| crystal | symmetry | system | experiment | functional | remark | result |
|---|---|---|---|---|---|---|
| perovskite CdTiO3 | Pnma, orthorhombic | - | - | evGW@r2SCAN | - | median ħω of optical transitions 7.337 eV |
| Ge3 La4 Se3 Y2 | P-1, triclinic | - | - | HISS | - | theoretical E_gap 0.00 eV |
| As1 Nb1 | I41md, tetragonal | -2.25% uniaxial strain along [110] | - | LAK | - | strain energy per atom 9.448 meV/atom; applied uniaxial stress (σ > 0 for tension) -7.357 GPa |
| Mn2Ga2Si | P-3m1 | -3% biaxial strain in the (0001) plane | - | r2SCAN | doubtful | V/N 13.9 Å³ per atom |
| Hf2Ni3CuGa2 | P3m1 | -1.5% uniaxial strain along [0001] | - | PBEsol | - | V/N 14.0 Å³ per atom |
| Ca2 O4 V1 | Pbam, orthorhombic | spins ferromagnetic | - | r2SCAN+SOC | - | theoretical E_gap 1.01 eV |
| Be2 S7 Zn5 | R3m, rhombohedral | +1% biaxial strain in the (0001) plane | - | r2SCAN+rVV10 | - | harmonic average of the effective mass of holes over crystal directions 0.565 m₀; strain energy per atom 1.889 meV/atom; mean in-plane stress σ_∥ (positive = tensile) 1.662 GPa |
| Cu1 F6 Sr1 | C2/m, monoclinic | on the lattice of CaCuF6 | - | r2SCAN | - | electronic density of states near the Fermi level (within about 0.2 eV) 0.496 states/eV per atom |
| C40 CrSi2 | P6222 | - | smallest direct gap 0.67 eV (optical absorption) | HSE06 | - | theoretical minimum direct band gap 1.645 eV |
| ordered Si0.5Sn0.5 | F-43m, cubic | +1.5% biaxial strain in the (111) plane, other dimensions held | - | GFN1-xTB (tight binding) | without LO-TO splitting | highest phonon wavenumber at q = 0 (without LO–TO splitting) 348 cm^-1 |
| Br1 In1 Se1 | P21/m, monoclinic | - | - | LDA | - | average electron effective mass 0.17 m₀ |
| Pt3Ti2CuAl6 | Cmmm | - | - | PET-OMat-S (machine-learned potential) | - | Hill-averaged shear modulus G_H 51.88 GPa; aggregate Young's modulus Y (VRH) 138.9 GPa; isotropic Poisson ratio (VRH) 0.339; longitudinal wave velocity of the polycrystalline aggregate 5.032 km s⁻¹; transverse acoustic velocity v_T in polycrystalline form 2.483 km s⁻¹; θ_D from the mean sound velocity 337.2 K |